DFT results

## OH-terminated α-quartz SiO$_2$(0001) (9.7 geminal silanols/nm²), etch step (*O)2Si(OH)2 + H2O(g) → (*O)Si(OH)3 + *OH (H2O breaking the Si-O back bond), lateral cell area of 1.44 nm²
ωB97M-V//r2SCAN+rVV10 with a CCSD(T) cluster correction results
remark: not checked against measurements
adsorption energy E$_{ads}$ prior to reaction, with negative values for exothermic adsorption: -0.44 eV
reaction energy relative to the separated reactants: 0.32 eV

## Si(111) with one H on each top Si atom, etch step (*Si)SiF3 + HCl(g) → *SiH + SiClF3(g) (HCl breaking the last Si-Si back bond; once the site has reacted with 2 HF), lateral cell area of 1.15 nm²
rev-vdW-DF2//r2SCAN+rVV10 results
remark: not checked against measurements
adsorption energy E$_{ads}$ prior to reaction, with negative values for exothermic adsorption: -0.19 eV
reaction energy ΔE = E(separated products) − E(separated reactants), best site found: -1.08 eV